DFT results

| Compound | Method | Remark | Energy of the substitutional Ru above the most stable state of Ru there [eV] | Energy of the pair of substitutional Ru and a vacancy on Rh sites above the most stable state of Ru there [eV] | Energy of the Ru interstitial or interstitialcy above the most stable state of Ru there [eV] |
|---|---|---|---|---|---|
| Ru transport along the Σ7 symmetric tilt grain boundary of fcc Rh (boundary plane (321), tilt axis [-111]) | r2SCAN | this method missed its lab check | 0.00 | 1.01 | 1.66 |